Simulation summary

HSE06 run on LaCu2Ga3 in P6/mmm, neutral Cu self-interstitial (Cu_i), 36-atom supercell finished: N(E) within ~0.4 eV of E_F = 0.261 states/eV per atom
PBEsol run on TiCoSi in P-62m, Cd atom occupying a Ti lattice site (CdTi), 1-in-9 replacement finished: substitutional energy = 2.88 eV
r2SCAN run on Mg5Sc4 in I4/mmm finished: E_f = -0.04 eV per atom
HSE06 run on CsTlCu2Cl4 in I222, (010) face, slab thickness = 7.9 Å finished: calculated smallest direct gap = 4.801 eV